First-principles data

| compound | space group | case | theory | calculated band gap [eV] |
|---|---|---|---|---|
| Nb4Ru5Ir intermetallic | No. 2 | (100) slab, 8.9 Å film | r2SCAN+SOC | 0.0 |
| MnAsSe | - | (001) slab, about 8 Å thick (on the ordered crystal's own axes), with Bi for the outermost As | PBEsol+DMFT | 0.0 |
| Ba4SiGe | R-3m | - | rev-vdW-DF2 | 0.0 |
| CaTlSbCl6(11-20) | No. 149 | 3.5 Å film | HSE06 hybrid DFT | 3.3 |
| ordered Sn0.5Ge0.5(0001) | No. 194 | 21.2 Å film, hydrogen-capped | DFT-LDA | 0.0 |
| Ba2PdPtS12 (barium palladium platinum sulfide) | No. 2 | - | PBE0-1/3 | 3.3 |
| ScPb2BiO6 | P21/c | (010) surface, 11.7 Å film | HISS+SOC | 3.0 |
| YGaN2 (yttrium gallium nitride) | No. 156 | (11-20) slab, 7.0 Å film | DFT (PBEsol) | 1.5 |